[PBEsol at r2SCAN's lattice] cubic Y2O3 (Ia-3), interstitial H next to interstitial O, charge -1, C1 symmetry: H···O distance from the defect H atom to the nearest acceptor it points toward = 1.41 Å, O–H bond length at the defect = 1.042 Å